Calculated properties

compound & system & method & remark & result \\
\hline
N-substituted ZnSe (F-43m, 3.12% N occupancy on the Se site, 6.9×10²⁰ cm⁻³) & periodic charge-neutral doping, pristine r2SCAN lattice constants, SOC not included & DFT-r2SCAN & not checked against measurements & shift of the valence band edge on doping (aligned at the host's cores) 0.021 eV; spectral weight kept by the valence band edge 96 %; share of the valence band edge on N 2.8 %; shift of the conduction band edge on doping (aligned at the host's cores) -0.120 eV; spectral weight kept by the conduction band edge 94 %; share of the conduction band edge on N 2.6 % \\
Zn-doped InAlP$_{2}$ (P-4m2, 3.12% of Al sites substituted, 3.4×10²⁰ cm⁻³) & ordered alloy, periodic dopants in charge state q = 0, undoped lattice parameters from r2SCAN, w/o SOC & DFT-r2SCAN & not checked against measurements & shift of the valence band edge on doping (aligned at the host's cores) 0.056 eV; spectral weight kept by the valence band edge 94 %; share of the valence band edge on Zn 1.3 %; shift of the conduction band edge on doping (aligned at the host's cores) 0.032 eV; spectral weight kept by the conduction band edge 99 %; share of the conduction band edge on Zn 0.3 % \\
γ-InSe (R3m) with 2 at.% of the In sublattice occupied by Zn (3.4×10^20 cm^-3) & bulk layered material, dopants in the neutral charge state, periodically repeated, on the site beside 3 Se and 1 In below the midplane of its layer (along z), pristine-host r2SCAN+rVV10 cell, 3m point symmetry, without SOC & TASK on r²SCAN+rVV10 geometries & not checked against measurements; another form is close in energy, and other methods may prefer it & shift of the valence band edge on doping (aligned at the host's cores) 0.073 eV; spectral weight kept by the valence band edge 95 %; share of the valence band edge on Zn 1.6 %; shift of the conduction band edge on doping (aligned at the host's cores) 0.036 eV; spectral weight kept by the conduction band edge 99 %; share of the conduction band edge on Zn 0.3 % \\
3C-SiC (F-43m) with O on 6.25% of the Si sites (3.0×10²¹ cm⁻³) & periodic array of neutral dopants, at the undoped r2SCAN lattice, site symmetry mm2, no spin-orbit coupling & DFT-r2SCAN & not checked against measurements & shift of the valence band edge on doping (aligned at the host's cores) -0.006 eV; spectral weight kept by the valence band edge 74 %; share of the valence band edge on O 4.5 %; spin splitting of the valence band edge (minority minus majority) 0.025 eV; shift of the conduction band edge on doping (aligned at the host's cores) 0.404 eV; spectral weight kept by the conduction band edge 82 % \\